Simulation summary

P6/mmm BaAg5(11-21) on Im-3m Ra(100) by r2SCAN+rVV10 -> ideal work of separation 1.07 J m⁻², minimum interfacial distance 3.42 Å, Φ(BaAg5) − Φ(Ra) 0.969 eV
cubic Pd3Sn(100)/rock-salt KF(100) interface by r2SCAN+rVV10 with HSE06 band edges (remark: this method failed a lab check: a barrier's change between two metals on one substrate) -> Schottky barrier to the conduction band 3.55 eV, Schottky barrier to the valence band 4.85 eV
I41/amd Mo2N(100) on R-3 MgTiO3(0001) by r2SCAN+rVV10 -> minimum interfacial distance 2.10 Å, interface dipole potential step ΔV 1.43 eV
amorphous Si0.7Sc0.3O1.13N0.48/GaN by dielectric-dependent PBE0 (remark: a learned potential made the glass) -> theoretical insulator band gap 6.16 eV
cubic Ir(100)/rhombohedral RbLaO2(10-14) interface by r2SCAN+rVV10 with HSE06 band edges (remark: this method failed a lab check: a barrier's change between two metals on one substrate) -> Schottky barrier to the conduction band 2.18 eV, Schottky barrier to the valence band 2.57 eV
cubic TiN(100) on defect chalcopyrite ZnIn2Se4(100) by r2SCAN+rVV10 (remark: this method failed a lab check: work of separation) -> ideal work of separation 0.823 J m⁻²
monoclinic TiO(20-1) on orthorhombic NiSi(111) by r2SCAN+rVV10 -> ideal work of separation 2.89 J m⁻², minimum interfacial distance 2.00 Å, Φ(TiO) − Φ(NiSi) -1.67 eV
antifluorite Mg2Si(111) on trigonal CaI2(0001) by r2SCAN+rVV10 -> ideal work of separation 0.233 J m⁻², minimum interfacial distance 3.17 Å, interface dipole potential step ΔV 0.428 eV